DFT results

| Crystal | Symmetry | Functional | ΔHf [eV/atom] |
|---|---|---|---|
| MoTcCl7 | P21/c | r2SCAN+U+rVV10 | -1.08 |